Er-doped polar orthorhombic Hf$_{0.5}$Zr$_{0.5}$O$_2$ (Pca2₁) with Er on 6.25% of cation sites and charge-compensating vacancies on 1.56% of O sites, biaxially strained (-2%) (111) film, single Hf$_{15}$Zr$_{15}$Er$_2$O$_{63}$ SQS, coherent polarization reversal, O-crossing path through Pbcm (cation planes traversed) | HSE06 on r2SCAN+rVV10 geometries (remark: 4f levels left out) | calculated energy gap (at the transition state): 4.80 eV
MgAl2O4 spinel [Fd-3m], Li on Al's site, with the pure elements as reservoirs | rev-vdW-DF2 with HSE06 band edges (remark: not checked against measurements) | formation energy (E$_F$ = E$_g$/2): 4.35 eV | equilibrium charge state for a mid-gap Fermi level: -2 e
wet-chemical step in which aqueous HF$_2$⁻ breaks the Si-Br bond on post-halogen-etch silicon (modeled as the cluster SiH$_2$(SiH$_3$)-Br), explicit solvation by 3 further H2O, 1 mol dm⁻³ etchant, by an associative mechanism | LC-ωPBE-D3(BJ)/SMD//B3LYP-D4 (remark: this method missed its lab check; rough, as its top isn't a saddle) | largest free energy barrier at 25 °C measured from the reactants or any preceding minimum: 28.7 kJ/mol | log10 of the per-bond transition state theory rate in s⁻¹ at 25 °C in 1 M etchant: 7.8
Ga-site vacancy close to the SiO$_2$/GaN(1$\bar{1}$00) interface, 3.4 Å into the GaN from interface 2, site bonded to 4 N | DFT-r2SCAN (remark: one site in one model; the same calculation in HSE06 missed its lab check) | 0/-1 CTL relative to the GaN VBM: 1.06 eV | -1/-2 CTL relative to the GaN VBM: 1.46 eV | -2/-3 CTL relative to the GaN VBM: 2.03 eV
reaction WOCl$_4$* → WCl$_4$* + O* on Si-terminated tetragonal WSi$_2$(112) precovered with 3.2 N(CH$_3$)$_2$ per nm², lateral cell area: 1.24 nm² | RPBE//rev-vdW-DF2 (remark: the barrier may be far too high, as the path may not begin at the reactant's lowest pose; the surface itself rearranges; the path may rise further; any barrier to entering the layer is left out; only an estimate, as no saddle converged) | E$_a$,app (from the gas-phase reactant): 1.24 eV
HCHO adsorbed on a Ru(0001) slab already carrying 3.1 Me-amd per nm², 1.59 nm² cell, Me-amd: N,N'-dimethylacetamidinate | optB88-vdW//rev-vdW-DF2 (remark: the same calculation in rev-vdW-DF2 missed its lab check on clean surfaces) | E$_{ad}$ (negative = bound): -1.11 eV
single adatom of W on the Mo(110) substrate capped with one pseudomorphic Ru layer | r2SCAN+rVV10 (remark: probably depends on the cell's size; the added element's arrangement is assumed) | place-exchange energy with a surface atom: -0.004 eV
bilayer BN (0° twist, sliding from Ab Bc to Ab Ca), biaxial strain of -4%, stacking sequence read from the bottom up, capital letters denote anions | optB86b-vdW (remark: not checked against measurements) | peak interlayer shear stress τ$_{max}$: 262 MPa
gaseous SiMeCl, name: chloro(methyl)silicon | binary-encounter-Bethe (BEB) theory on G0W0 levels//ωB97X-D3(BJ) (remark: not checked against measurements) | ionization rate constant K$_{iz}$ for Maxwellian electrons at T$_e$ = 2 eV: 3.8e-16 m³/s | ionization rate constant K$_{iz}$ for Maxwellian electrons at T$_e$ = 3 eV: 2.8e-15 m³/s | ionization rate constant K$_{iz}$ for Maxwellian electrons at T$_e$ = 5 eV: 1.7e-14 m³/s | ionization rate constant K$_{iz}$ for Maxwellian electrons at T$_e$ = 10 eV: 8.1e-14 m³/s
intermediate of the gas-phase ligand exchange Zr(N(CH3)2)4 + AlH3 → ZrH(N(CH3)2)3 + AlH2(N(CH3)2), singlet, with both the reactant and the product bonds | ωB97X-D3(BJ) | separation of the aluminum and nitrogen atoms between which the reaction forms a bond: 1.92 Å | Al-N Mayer bond order (bond formed by the reaction): 0.64
a 4-atom Mn cluster on bare InP(110), lowest form found, unreacted with the surface | HSE06+D3(BJ)//r2SCAN+rVV10 (remark: the same calculation in r2SCAN+rVV10 missed its lab check; an atom lies within the surface; rests on an intact structure that is metastable against reacting with the surface; its magnetic state differs between methods) | cluster binding energy per atom with respect to atoms in vacuum (> 0 if bound): 2.55 eV
theta-Al$_2$O$_3$ [C2/m], nearest-neighbor H$_{\mathrm{i}}$–V$_{\mathrm{O}}$ pair, charge 0, spin 1/2, on the O site with 3 Al at a mean 1.79 Å, about Cs symmetry, nucleus: O with 4 Al at 1.80 to 2.01 Å, 3.43 Å from the atom with the most spin, mean of 2 alike | DFT-HSE06 (remark: this charge is never the stable one) | spin-up minus spin-down p occupation in the atom's PAW sphere: 0.009 electrons